Calculated properties

compound  symmetry  method  remark  formation energy from the elements [eV per atom]
LaPdSn  P-62m  r2SCAN  -  -0.99
RuHfBr6  P-31m  r2SCAN+D3(BJ)  -  -1.33
Ag7CuBa4  Fmm2  r2SCAN  -  -0.25
NbCr3C4  Pm-3m  PBEsol  -  0.02
SnGdC  P4/nmm  MACE-MPA-0 (machine-learned potential)  -  0.26
BaNa4Sb2  R-3m  PET-OMat-S+D3(BJ) (machine-learned potential)  -  -0.62
Au2ZnSiTe4  I-4  PBEsol  -  -0.08
RuTiCN  P-3m1  r2SCAN-L  -  -0.30
Zn3HgTeSe3  Pm  rSCAN  doubtful: it includes the strain energy of another functional's geometry  -0.61
Ga2HfMg  P4/mmm  MACE-MPA-0 (machine-learned potential)  -  -0.35
InAl2S3  C2/m  LDA  doubtful: it includes the strain energy of another functional's geometry  -0.80
BaLaCu2Bi2  P-3m1  optPBE-vdW  -  -0.61
SnTaTi2  Fm-3m  rev-vdW-DF2  doubtful: it includes the strain energy of another functional's geometry  -0.11
Ni2PtCu3  P3m1  PET-OMat-S (machine-learned potential)  -  0.00
RhClIBr  C2  SCAN+rVV10  -  -0.77
Na2CsSbS4  I-42m  PBEsol  -  -0.85
MoVSi2  Pmm2  LDA  -  -0.33
InZnCsF6  P312  r2SCAN+SOC  -  -2.81
tin nitride  R-3m  PBEsol  -  0.37
Mg2Sc2Au2AgZn  P-4m2  HSE06  -  -0.54
Mg5STe4  I-4m2  LAK  -  -1.08
Ca3NBi  P63/mmc  HSE06  -  -1.03
MgAl2Se4  P-42m  r2SCAN+D3(BJ)-ATM  -  -1.14
Au3YGe  P4mm  GAM  -  -0.18